We ran detailed balance with unit sticking on r²SCAN+rVV10//rev-vdW-DF2 on HCN adsorbed on Si-terminated ZrSi2(021) (axes c < a < b) (remark: the same calculation in rev-vdW-DF2 missed its lab check on binding energies) and found that its base-10 logarithm of the desorption rate constant in s⁻¹ at 200 °C is -2.8, its base-10 logarithm of the desorption rate constant in s⁻¹ at 300 °C is 0.7 and its base-10 logarithm of the desorption rate constant in s⁻¹ at 400 °C is 3.1.
When dissociative electron ionisation of isolated Fe(C2H4)(CO)4 (products: Fe(CO)4, C2H4⁺, 2 e⁻) is calculated with PBE0-D3(BJ)//ωB97X-D3(BJ) (remark: not checked against measurements; the double hybrid and the other functionals disagree; a ground state's spin is unsure), the thermochemical threshold at 0 K is 11.36 eV.
When an O atom (bonded to 3 In; 3.01 Å from the defect) at interstitial H (charge +1; as a hydroxyl; nearest metals In at 2.5 Å, In at 2.6 Å, In at 2.8 Å, In at 2.9 Å and In at 2.9 Å) in amorphous In-Ga mixed oxide with a molar In-to-Ga ratio of 3:1 is calculated with r2SCAN (remark: such values missed their lab check; a learned potential made the glass), the ¹⁷O C_Q is 5.19 MHz and the asymmetry parameter η of the electric field gradient tensor is 0.21.
When one H2 molecule in methylated silica glass (SiCOH) with equal numbers of methyl groups and Si atoms (simulation cell Si22C22O33H66) (guest in the most stable position of one cell, its centre 2.7 Å from the nearest atom of the empty glass, nearest guest–host pair H–H at 2.46 Å) is calculated with PBE0-D3(BJ) on r²SCAN+rVV10 geometries (remark: not checked against measurements; the glass is a bond-switching model), the insertion energy (from the gas phase, negative when bound) is -0.14 eV.
When an O atom (bonded to 3 Ga; 3.11 Å from the defect) at an O vacancy holding two H (charge +2; as one H on metal and a hydroxyl; the missing O was bonded to 3 Ga; nearest metals Ga at 1.8 Å, Ga at 1.8 Å, Ga at 2.6 Å, Ga at 3.1 Å and Ga at 3.5 Å) in amorphous-phase Ga2O3 is calculated with r2SCAN (remark: such values missed their lab check; a learned potential made the glass), the ¹⁷O C_Q is 5.24 MHz and the asymmetry parameter η of the electric field gradient tensor is 0.53.
When Er-doped wurtzite AlN with Er on 33.3% of cation sites (no applied stress, one quasirandom Al32Er16N48 supercell, single-domain homogeneous reversal by way of the h-BN-type structure) is calculated with PBEsol (remark: not checked against measurements), the polarization reversal barrier is 162.7 meV per formula unit, the total energy change on polarization reversal with the dopant configuration frozen is 1.8 meV per formula unit and the Psp (half the switching charge along c) is 106.3 μC cm⁻².
We ran transition-state theory on optB88-vdW//r²SCAN+rVV10 on the reaction CH3O3S* + H2 → MeSO3H + H* at a full inhibitor layer of methanesulfonic acid (bound by MeSO3H → CH3SO3* + ½ H2; 6.1 per nm²) on bare W(110) surface (A = 1.48 nm², P = 10 Pa) (remark: r2SCAN+rVV10 missed its lab check on layers' densities and losses; a higher saddle may lie on the way; the loss may only thin the layer) and found that its log₁₀ of the net reaction rate per surface site (s⁻¹) at 150 °C, side reactions ignored is -10.0, its log₁₀ of the net reaction rate per surface site (s⁻¹) at 250 °C, side reactions ignored is -7.5, its log₁₀ of the net reaction rate per surface site (s⁻¹) at 350 °C, side reactions ignored is -5.7 and its log₁₀ of the net reaction rate per surface site (s⁻¹) at 450 °C, side reactions ignored is -4.5.
We ran HSE06 on a substitutional tantalum impurity in Ge (germanium) (lowest-energy configuration for each charge state) and found that its trap level Et − Ev (−1/0) is 0.32 eV, its pressure coefficient of the (0/-1) transition level relative to the valence band maximum is 5 meV/GPa and its pressure derivative of the (0/-1) level depth below the conduction-band minimum is 46 meV/GPa.
We ran r²SCAN on r²SCAN+rVV10 geometries on a free-standing (100) film of 4 cation layers cut from rock salt (Fm-3m) MgO (bare) (remark: not checked against measurements) and found that its γ_surf (mean of both faces) is 1.10 J/m², its energy relative to the bulk rock salt (Fm-3m) phase is 299.8 meV per cation and its absolute difference in E_vac between the top and bottom surfaces is 0.00 eV.
We ran CCSD(T)//ωB97X-D3(BJ) on the TaCl2Br + Cl⁺ + 2e⁻ channel in the electron ionization of gas-phase TaCl3Br (remark: not checked against measurements; a ground state's spin is unsure) and found that its thermochemical threshold at 0 K is 17.30 eV.
When Ir on Al's site at the top of the slip by 1/6[11-2] on (111) in Al [Fm-3m] is calculated with RPBE on r²SCAN geometries (remark: not checked against measurements), the segregation energy at the site closest to the fault plane (negative = bound) is 0.047 eV and the E_seg at the most stable site near the fault, negative for binding is -0.055 eV.
When the reaction LaI* + F* + HI(g) → LaI2* + HF(g) at a top La atom (originally bonded to 9 F) on LaF3(0001) surface (surface area of 1.33 nm² per cell) is calculated with RPBE//r²SCAN+rVV10 (remark: not checked against measurements), the reaction energy of the ligand uptake step is 0.21 eV.